## aqueous half-reaction [MoO3F(OH)]²⁻ + H2O + H⁺ + e⁻ ⇌ [MoOF(OH)4]²⁻
ωB97M-V/C-PCM//B3LYP-D4 with no outer waters results
remark: the same calculation in ωB97M-V/SMD missed its lab check
standard reduction potential vs SHE: -0.13 V

## aqueous half-reaction [Pd(OH)2(H2O)4]²⁺ + 2 H⁺ + 2 e⁻ ⇌ [Pd(H2O)4]²⁺ + 2 H2O
LC-ωPBE-D3(BJ)/SMD//B3LYP-D4 with no outer waters results
remark: the same calculation in ωB97M-V/SMD missed its lab check; the method's mean absolute error on like measurements is 0.44 V
standard reduction potential vs SHE: 1.99 V